Task: estimate the DFT (LDA) result for Al1 In6 in C2/m, #12.
Answer: density of states N(E) averaged over approximately EF ± 0.2 eV 0.450 states/eV per atom

Q: What does PBE+SOC give for the WC-type niobium mononitride(11-20) surface in P-6m2, #187 (5.9 Å thin film)?
A: The work function is 3.63 eV.
Experiment gives NbN (phase not stated) a work function of 3.92 eV.

Task: estimate the DFT-PBEsol result for Al5 As1 In2 P3 Sb3 in Cm, #8.
Answer: orientationally averaged effective hole mass (harmonic average) 0.298 m₀ and alloy formation enthalpy from the P1 parent compounds In₂Al₅AsSb₆ and In₂Al₅AsP₆ 30.45 meV/atom

Task: estimate the hybrid DFT (HSE06) result for the (311) surface of germanium (Ge) (8.7 Å thick hydrogen-passivated film).
Answer: ionisation energy 5.21 eV

Task: estimate the DFT-PBE result for the ordered W₀.₅Mo₀.₅Si₂(100) surface in C2/m, #12 (15.6 Å thin film).
Answer: work function 4.52 eV

Q: What does DFT-PBEsol give for the orthorhombic ruthenium diboride(100) surface (7.1 Å thin film)?
A: The density of states N(E) averaged over approximately EF ± 0.2 eV is 0.295 states/eV per atom.

Q: What does AM05 give for the (10-10) surface of FePd in R-3m (6.3 Å film)?
A: The work function is 4.57 eV.

Task: estimate the DFT-PBE result for TiNbCN in R3m.
Answer: density of states N(E) averaged over approximately EF ± 0.2 eV 0.339 states/eV per atom